First-principles data

* Zn+W co-substituted rocksalt AlN (cation-site fractions: 12.5% Zn, 4.17% W), stress-free, one quasi-random Al40Zn6W2N48 cell: HSE06 on r2SCAN+rVV10 geometries (remark: not checked against measurements) E_VBM − E_VBM(wurtzite), aligned at the anions -0.13 eV, CBO with respect to the wurtzite phase (anion-aligned, positive if higher than in wurtzite) -0.14 eV
* NaCl-type ZnO with Mn substituting 33.3% of the cations, stress-free, one quasi-random Zn32Mn16O48 cell: HSE06 on r2SCAN+rVV10 geometries (remark: not checked against measurements; an electronic state is unsure) E_VBM − E_VBM(wurtzite), aligned at the anions 0.56 eV, CBO with respect to the wurtzite phase (anion-aligned, positive if higher than in wurtzite) 0.43 eV
* zinc blende AlN with Y on 25% of the cation sites, stress-free, one quasi-random Al36Y12N48 cell: HSE06 on r2SCAN+rVV10 geometries (remark: not checked against measurements) E_VBM − E_VBM(wurtzite), aligned at the anions -0.29 eV, CBO with respect to the wurtzite phase (anion-aligned, positive if higher than in wurtzite) -0.18 eV
* Ga-doped rocksalt ZnO with Ga on 8.33% of cation sites and charge-compensating cation vacancies on 4.17%, stress-free, one quasi-random Zn42Ga4O48 cell: HSE06 on r2SCAN+rVV10 geometries (remark: not checked against measurements) E_VBM − E_VBM(wurtzite), aligned at the anions -0.29 eV, CBO with respect to the wurtzite phase (anion-aligned, positive if higher than in wurtzite) 0.29 eV
* zinc blende GaN with Ca on 18.8% of the cation sites and compensating vacancies on 6.25% of the N sites, stress-free, one quasi-random Ga39Ca9N45 cell: HSE06 on r2SCAN+rVV10 geometries (remark: not checked against measurements) E_VBM − E_VBM(wurtzite), aligned at the anions -0.07 eV, CBO with respect to the wurtzite phase (anion-aligned, positive if higher than in wurtzite) 0.29 eV
* layered hexagonal (held flat) AlN with B on 4.17% of the cation sites and La on 4.17% of the cation sites, stress-free, one quasi-random Al44B2La2N48 cell: HSE06 on r2SCAN+rVV10 geometries (remark: not checked against measurements) E_VBM − E_VBM(wurtzite), aligned at the anions 0.84 eV, CBO with respect to the wurtzite phase (anion-aligned, positive if higher than in wurtzite) -0.22 eV
* B+La co-substituted rocksalt AlN (cation-site fractions: 8.33% B, 8.33% La), stress-free, one quasi-random Al40B4La4N48 cell: HSE06 on r2SCAN+rVV10 geometries (remark: not checked against measurements) E_VBM − E_VBM(wurtzite), aligned at the anions -0.12 eV, CBO with respect to the wurtzite phase (anion-aligned, positive if higher than in wurtzite) 0.15 eV
* Na+Y co-substituted rocksalt ZnO (cation-site fractions: 16.7% Na, 16.7% Y), stress-free, one quasi-random Zn32Na8Y8O48 cell: HSE06 on r2SCAN+rVV10 geometries (remark: not checked against measurements) E_VBM − E_VBM(wurtzite), aligned at the anions -0.34 eV, CBO with respect to the wurtzite phase (anion-aligned, positive if higher than in wurtzite) 0.36 eV
* zinc-blende-type GaN alloyed with Sr and Ge at cation fractions of 8.33% and 8.33%, respectively, stress-free, one quasi-random Ga40Sr4Ge4N48 cell: HSE06 on r2SCAN+rVV10 geometries (remark: not checked against measurements) E_VBM − E_VBM(wurtzite), aligned at the anions 0.10 eV, CBO with respect to the wurtzite phase (anion-aligned, positive if higher than in wurtzite) -0.10 eV
* Li+P co-substituted rocksalt GaN (cation-site fractions: 8.33% Li, 8.33% P), stress-free, one quasi-random Ga40Li4P4N48 cell: HSE06 on r2SCAN+rVV10 geometries (remark: not checked against measurements) E_VBM − E_VBM(wurtzite), aligned at the anions -0.44 eV, CBO with respect to the wurtzite phase (anion-aligned, positive if higher than in wurtzite) 0.26 eV